{"formula": "BaSr2Sn6", "sg": "P6/mmm", "xc": "r²SCAN", "imaginary part of the dielectric constant due to interband transitions at 0.5 eV": 31, "imaginary part of the dielectric constant due to interband transitions at 0.75 eV": 53, "imaginary part of the dielectric constant due to interband transitions at 1 eV": 24, "imaginary part of the dielectric constant due to interband transitions at 1.25 eV": 16, "imaginary part of the dielectric constant due to interband transitions at 1.5 eV": 18, "imaginary part of the dielectric constant due to interband transitions at 2 eV": 18}
{"formula": "Ag3HfF8", "sg": "Pm-3m, #221", "xc": "r²SCAN", "electric field gradient (EFG) Vzz at silver nuclei [×10²¹ V/m²]": -8.35, "Ag quadrupolar asymmetry parameter ηQ": 0.00, "electric field gradient (EFG) Vzz at hafnium nuclei [×10²¹ V/m²]": 0.00, "electric field gradient (EFG) Vzz at fluorine nuclei [×10²¹ V/m²]": 4.18, "F quadrupolar asymmetry parameter ηQ": 0.00}
{"formula": "Sr2ErCu2GaO7", "sg": "Ima2, #46", "xc": "r²SCAN", "remark": "4f levels left out; 4f moments left out", "calculated logarithmic volume derivative of the minimum direct bandgap [eV]": -0.23, "log-log slope of magnetic moment versus volume": 0.36, "inverse volume compressibility [GPa]": 119}
{"formula": "CeMg2Ag4", "sg": "I4/mmm, #139", "xc": "r²SCAN", "ρ × λ (worst axis) [×10⁻¹⁶ Ω m²]": 15.0}